DFT results

Q: What does PBEsol give for Lu5Se4S in I4/mmm?
A: The calculated band gap is 0.0 eV.